First-principles data

At the DFT (r2SCAN) level, the (010) surface of BaMg5Au2 (Immm) (12.4 Å film) shows a work function of 3.1 eV.
At the r²SCAN+SOC level, AsBiRu(001) (P21/c, #14) (film thickness 9.0 Å) shows a density of states within about 0.2 eV of the Fermi level of 0.611 states/eV per atom.
According to DFT (r2SCAN), Ti_{Pd} in A15 PdV3 (substituted fraction x = 1/8) has a substitution energy of 0.2 eV.
At the DFT (r2SCAN) level, P substituting for Po in Ba2CdPoO6 (Fm-3m) (1 in 4) shows a lattice constant a of 8.441 Å, a mean distance from the doped site to its 6 nearest neighbours of 1.738 Å and a change in volume per atom of -3.420 %.
At the DFT (PBEsol) level, epsilon′-FeH shows a magnetic moment of 0.9 μB/atom. Experimentally, FeH (ε' (double hcp), P63/mmc) has a saturation moment per atom of 1.1 μB (0 K, approximate, x about 1).
At the hybrid DFT (HSE06) level, As2GaK2Li(110) (Cmce, #64) (film thickness 9.6 Å) shows a calculated band gap of 1.6 eV.
According to HISS, ordered Ga0.25Al0.75As (P3m1, #156) has a calculated widest gap near the Fermi level of 2.210 eV and a calculated gap between filled and empty levels of 2.210 eV. Experiment gives Ga0.25Al0.75As (alloy, F-43m) a band gap of 2.0 eV (300 K, indirect, Schottky barrier photoresponse).
At the PBEsol+DMFT level, Al7Nb5Ta (R3m, #160) shows a largest lasting moment of a d shell in the paramagnet of 0.136 μB, a largest instantaneous moment of a d shell of 1.753 μB and a mass enhancement of the quasiparticles of 1.094.